Computed values

r2SCAN-D4//ωB97X-D3(BJ) gives the CF₂Br + H⁺ + 2e⁻ channel in the electron ionization of gas-phase CHF₂Br a 0 K thermochemical limit for the reaction of 17.63 eV. CCSD(T)//ωB97X-D3(BJ) predicts that PtCl(CO)⁻ formation from gaseous PtCl(CO)₂ by electron-induced dipolar dissociation with loss of CO⁺ (remark: not checked against measurements) has a 0 K thermochemical limit for the reaction of 11.22 eV. CCSD(T)//ωB97X-D3(BJ) predicts that the Cl⁻ + RhCl(OH)⁺ ion-pair channel of gas-phase RhCl₂(OH) under electron impact (remark: not checked against measurements; some of this molecule's thresholds have a large triples correction; a ground state's spin is unsure) has a 0 K thermochemical limit for the reaction of 8.54 eV. PBE0-D3(BJ)//ωB97X-D3(BJ) gives the gas-phase dissociative electron attachment e⁻ + SiMe2(NMe2)2 → SiMe(NMe2)2 + CH3⁻ (remark: not checked against measurements) a 0 K thermochemical limit for the reaction of 3.84 eV. r2SCAN-D4//ωB97X-D3(BJ) gives Br atom elimination from SiClBr₃ upon gas-phase electron capture to leave the SiClBr₂⁻ anion (remark: not checked against measurements) a 0 K thermochemical limit for the reaction of 0.87 eV. PBE0-D3(BJ)//ωB97X-D3(BJ) predicts that the gas-phase dissociative electron attachment e⁻ + GeHI2 → GeHI + I⁻ (remark: not checked against measurements) has a 0 K thermochemical limit for the reaction of -1.38 eV. r2SCAN-D4//ωB97X-D3(BJ) predicts that Mn(CO)⁺ formation from gas-phase MnBr(CO) (e⁻ + MnBr(CO) → Mn(CO)⁺ + Br + 2e⁻) (remark: not checked against measurements) has a 0 K thermochemical limit for the reaction of 10.89 eV. PBE0-D3(BJ)//ωB97X-D3(BJ) predicts that the electron-attachment-induced cleavage of vapor-phase Zr(O)H₂ into neutral Zr(O)H and the atomic hydrogen anion (remark: not checked against measurements) has a 0 K thermochemical limit for the reaction of 2.25 eV.